Calculated properties

When the reaction [C6H6N]* + SiH2I2 → I* + [C6H6N]SiH2I* at a full inhibitor layer of aniline (bound by aniline → C6H6N* + ½ H2; 4.5 per nm²), less one molecule per cell, on bare TiN(100) surface (1.78 nm² of surface per supercell) is calculated with r2SCAN+rVV10, the Bader charge of the reacting Ti atom at the transition state is 1.87 e, the Bader charge of the reacting N atom at the transition state is -1.25 e, the Bader charge of the reacting Si atom at the transition state is 2.41 e and the Bader charge of the reacting I atom at the transition state is -0.50 e.